At the LAK level, GeSi4C4Sn (space group I-4) (remark: doubtful: it includes the strain energy of another functional's geometry) shows a ΔE_f of 0.2 eV/atom.
At the PET-MAD-S 1.6 (machine-learned potential) level, AgCuZn2 (space group P63/mmc) shows a ΔE_f of 0.0 eV/atom.
At the PBEsol+D3(BJ) level, Li2SrSe2 (space group P-3m1) shows a ΔE_f of -1.6 eV/atom.
At the r²SCAN+D3(BJ) level, KNa2Sc3Se6 (space group Cm) (remark: doubtful: it includes the strain energy of another functional's geometry) shows a ΔE_f of -1.8 eV/atom.
At the GGA-PBEsol level, LiNi2IO6 (space group R3) shows a ΔE_f of -0.9 eV/atom.
At the TM level, ordered PbSn0.5Ge0.5As2 (space group I-4) (remark: doubtful: it relaxed to a cell whose proportions differ from the given one's by over 8%) shows a ΔE_f of 0.1 eV/atom.
At the r²SCAN level, Sr6SeTe5 (space group C2/m) shows a ΔE_f of -2.1 eV/atom.
According to GGA-PBEsol, β-Ti3Au has a ΔE_f of -0.4 eV/atom.
At the r²SCAN+rVV10 level, HfPtTi2S8 (space group P3m1) shows a ΔE_f of -1.4 eV/atom.
According to GGA-PBEsol, Ti3SnN2 (space group P63/mmc) has a ΔE_f of -1.4 eV/atom.
According to optB86b-vdW, Mg4CdZnO6 (space group C2/m) (remark: doubtful: it includes the strain energy of another functional's geometry) has a ΔE_f of -2.4 eV/atom.
At the GGA-PBEsol level, PdTeSe (space group Pmn21) shows a ΔE_f of -0.3 eV/atom.
According to PET-MAD-S 1.6 (machine-learned potential), TlLaSTe (space group R3m) has a ΔE_f of -1.6 eV/atom.
According to GGA-PBEsol, VSiGe (space group P3212) has a ΔE_f of -0.4 eV/atom.
At the WC level, CsZnTlF4 (space group I4mm) shows a ΔE_f of -2.3 eV/atom.
According to vdW-DF, LiYRhBi (space group F-43m) has a ΔE_f of -0.6 eV/atom.
According to HSE, TiGe (space group Cmcm) (remark: doubtful: it includes the strain energy of another functional's geometry) has a ΔE_f of -0.6 eV/atom.
At the r²SCAN+rVV10 level, Cd3Zn3Te5Se (space group Cm) shows a ΔE_f of -0.4 eV/atom.
According to r²SCAN, Sr2TlInCl6 (space group R3) has a ΔE_f of -2.1 eV/atom.
According to r²SCAN, ordered CdSnAs0.5PSb0.5 (space group C2) has a ΔE_f of -0.1 eV/atom.
At the SevenNet-l3i5 (machine-learned potential) level, BaCu2SiTe3Se (space group Cm) shows a ΔE_f of -0.5 eV/atom.
At the r²SCAN level, BaSrBi2O2Se3 (space group Cm) shows a ΔE_f of -1.7 eV/atom.
At the GGA-PBEsol level, BaNiRhP2 (space group I-4m2) shows a ΔE_f of -0.9 eV/atom.
At the r²SCAN level, PtGeTe (space group P213) shows a ΔE_f of -0.5 eV/atom.